compound & space group & case & functional & remark & ionization potential [eV] \\
\hline
Hf3SnSe8 & P2/m & sheet, 2 layers & HSE06+D3 & - & 6.3 \\
LuScS$_{2}$Br$_{2}$ & Pmm2 & nanosheet, 2-layer-thick film & HISS & doubtful & 7.9 \\
LiTlCl$_{4}$ & C2/m & nanosheet, 1 ML & TASK & - & 8.7 \\
CsTlZn2Sb2 & P-3m1 & (11-20) surface, 11.3 Å film & LDA & - & 3.7 \\
antimony selenide & - & nanosheet & r2SCAN+D4 & - & 5.3 \\
SrNiF$_{6}$ & R$\bar{3}$m & (11$\bar{2}$0) surface plane, slab thickness = 3.6 Å & HISS & - & 11.6 \\
Cs$_{2}$Cd$_{2}$OSe$_{2}$ & C2/m & (010) surface plane, slab thickness = 6.5 Å & HISS+SOC & - & 5.1 \\
Ag$_{2}$WSe$_{4}$ & - & nanosheet & N12-SX & - & 5.4 \\